Calculated properties

Ti2VMoN4 (P-6m2) was studied in PET-OMAD-S (machine-learned potential), where its volume equals 9.3 Å³ per atom. RbZnSbI6 (P312) was studied in AM05, where its calculated smallest direct gap equals 2.378 eV.